Calculated properties

Compound; Symmetry; Theory; Transverse speed of sound in a polycrystal [km/s]; Elastic Debye temperature [K]
MgHgZn2S3Se; Cm; DFT (PBEsol); 2.103; 250.1